DFT results

TaN(001)/a-SiO₂/TaN(001) MIM stack with an additional O areal density of 4.0 nm⁻², the stack's interface 1; r2SCAN meta-GGA (remark: one small model of the interface); electrode/dielectric interfacial bond density, Ta (electrode) to O (oxide) 8.8 per nm²; mean Ta-O bond length across the electrode/oxide interface 2.00 angstrom